1. IrPd₃Al₄ (#123): DFT-r2SCAN n(Ir 5d) per atom summed over filled states 8.2, barycentre of the filled part of the Ir 5d band referenced to the Fermi energy -3.81 eV, n(Pd 4d) per atom summed over filled states 9.4, barycentre of the filled part of the Pd 4d band referenced to the Fermi energy -4.21 eV, n(Al 3p) per atom summed over filled states 2.2, barycentre of the filled part of the Al 3p band referenced to the Fermi energy -4.68 eV